Calculated properties

crystal & space group & case & functional & remark & VBM depth below vacuum [eV] & experiment \\
\hline
In4Te2SeS & Cm & sheet, 1 layer & DFT-r2SCAN & doubtful & 5.51 & - \\
W2Mo3S3Se7 & Cm & sheet, 2 layers & r²SCAN+D3(BJ) & doubtful & 5.45 & - \\
chalcopyrite copper gallium diselenide & #122 & (110) slab, 5.9 Å film & DFT-PBEsol & - & 5.32 & - \\
Al3N2P & Imm2 & (100) surface, 10.0 Å film & LAK & - & 5.73 & - \\
ordered Cd₀.₅Hg₀.₅Te & - & (112̄0) surface slab, about 9 Å thick ({110} on the underlying cubic axes) & BLYP & - & 4.74 & - \\
Bi2O2Se & I4/mmm & (101) surface, 7.5 Å film & HSE06@PBE & - & 5.36 & Bi2O2Se (I4/mmm): ionisation energy 5.1 eV (n-type, valence band level) \\
TiPBr & #156 & nanosheet, 1 layer & rVV10 & doubtful & 5.70 & - \\
Si₂CGe & #156 & (112̄0) slab, 6.9 Å film & DFT (LDA) & - & 4.66 & - \\
rock-salt magnesium oxide & - & (110) slab, 9.0 Å film & DFT (LDA) & - & 5.03 & MgO (Fm-3m): ionisation energy 6.7 eV (MIES) \\
zinc silicon nitride & #156 & (112̄0) slab, 4.6 Å film & DFT-PBE & - & 5.57 & - \\
ordered PbS₀.₅Se₀.₅ & #166 & (112̄0) slab, 8.6 Å film & DFT-PBEsol & - & 4.64 & - \\
In₃GaN₃As & #156 & (112̄0) slab, 3.6 Å film & DFT-HSE06 & - & 5.86 & - \\
SnGeSe4 & - & sheet & PBE+D3+SOC & - & 5.78 & - \\
α-tin monoxide & - & nanosheet, 1 layer & optB86b-vdW & - & 5.58 & SnO (P4/nmm): ionisation energy 4.65 eV (film, p-type, measured in air, photoelectron spectroscopy in air) \\
ordered Sc₀.₅In₀.₅N & #123 & (110) slab, 9.1 Å film & DFT-HSE06 & - & 4.26 & - \\
alpha-GeTe & R3m & (11-20) surface, 12.7 Å film & PBE0@PBE & - & 5.32 & - \\
Cs2TiBrICl4 & I4mm & (100) surface, 3.7 Å film & B3LYP & - & 6.98 & - \\
magnesium acetylide & #139 & (001) slab, 8.4 Å film & DFT-r2SCAN & - & 7.06 & - \\
CuGaSeTe & #9 & (010) slab, 12.3 Å film & DFT-PBEsol & - & 4.94 & - \\
indium monotelluride & #194 & nanosheet, 2 layers & PBE+D3 & - & 4.99 & - \\
HfSnO₄ & #11 & (010) slab, 3.4 Å film & DFT-PBEsol & - & 7.80 & - \\
Hf₂N₂O & #139 & (101) slab, 3.7 Å film & PW91 & - & 5.26 & - \\
MgCd₂O₃ & #156 & (112̄0) slab, 5.1 Å film & RPBE & - & 5.33 & - \\
ordered WSe₁.₅Te₀.₅ & #12 & nanosheet, 2 layers & LAK & - & 5.26 & - \\